PBEsol predicts that orthorhombic ruthenium iridium nickel silicide (RuIrNiSi6) [Imm2, orthorhombic] has a DOS near E_F (about ±0.2 eV) of 0.360 states/eV per atom.

PBE predicts that neutral germanium on the carbon site in tetragonal Ge2Si5C [I-4, tetragonal] (pure-element reservoirs, 32-atom supercell) has a formation energy of 0.61 eV.

PBE gives triclinic tantalum niobium vanadium oxide (TaNbV2O8) [P-1, triclinic] (remark: doubtful: the cell and its end members may not have kept one structure) an alloy formation enthalpy from the C2/m parent compounds TaNb3O8 and TaV3O8 of -53.79 meV/atom.

PBE gives orthorhombic hafnium zirconium titanium nitride (HfZrTiN3) [Imm2, orthorhombic] an a of 3.167 angstrom, a b-axis lattice constant of 4.482 angstrom, a c of 9.501 angstrom, a crystal density of 8.855 g/cm3, an average nearest-neighbor distance ⟨d_NN⟩ of 2.212 angstrom and a minimum interatomic distance of 2.200 angstrom.